Computed values

Cs2KTiF6 (101) (Immm, no. 71), terminated by a half-occupied layer of K over Cs
functional: r²SCAN+U
remark: The ionisation energy lies outside the usual range, so it may be wrong
displacement of surface potassium atoms away from the middle of the slab: -0.07 Å

FeSi2 (P4/mmm), (001) surface, ending in Si over Fe
functional: r²SCAN
displacement of surface silicon atoms away from the middle of the slab: 0.15 Å

Ba2Bi (I4/mmm), (001) surface, ending in Ba over Bi
functional: r²SCAN+rVV10
displacement of surface barium atoms away from the middle of the slab: -0.06 Å

La5B2N6 (C2/m), (311) surface, ending in LaB over N
functional: r²SCAN
displacement of surface boron atoms away from the middle of the slab: -0.23 Å
displacement of surface lanthanum atoms away from the middle of the slab: -0.16 Å